Computed values

crystal & symmetry & method & bulk over shear modulus & longitudinal sound speed [km/s] & transverse sound speed [km/s] & mean sound speed [km/s] & Debye temperature [K] & minimum lattice thermal conductivity [W/(m K)] \\
\hline
ZnNiPtO4 & Imma & r2SCAN+U & 2.92 & 5.58 & 2.71 & 3.04 & 408 & 1.2 \\
Cu2PS5 & P1 & r2SCAN+rVV10 & 1.74 & 4.12 & 2.35 & 2.61 & 286 & 0.66 \\
Ba2Ca2BiSbS & I4mm & r2SCAN+rVV10 & 1.49 & 3.86 & 2.29 & 2.54 & 230 & 0.44 \\
Ti2VTe4 & C2/m & r2SCAN+rVV10 & 1.49 & 4.12 & 2.45 & 2.72 & 278 & 0.60 \\